[LAK] VRh3 [Pm-3m], r2SCAN structure: Fermi velocity averaged over the Fermi surface = 6.11 ×10⁵ m/s
[LAK on r2SCAN geometries] In-Ga-Zn oxide (amorphous, 5:1:3 metal atomic ratio), O atom (bonded to 2 In and 2 Zn; 3.17 Å from the defect) at an O vacancy holding two H (charge +2; as one H on metal and a hydroxyl; the missing O was bonded to 3 In and 1 Zn; nearest metals In at 2.1 Å, In at 2.1 Å, In at 2.6 Å, Zn at 2.7 Å and In at 3.6 Å) (remark: such values missed their lab check; a learned potential made the glass; includes a lasting rearrangement of the glass): C_Q (e²qQ/h) of ¹⁷O = -2.15 MHz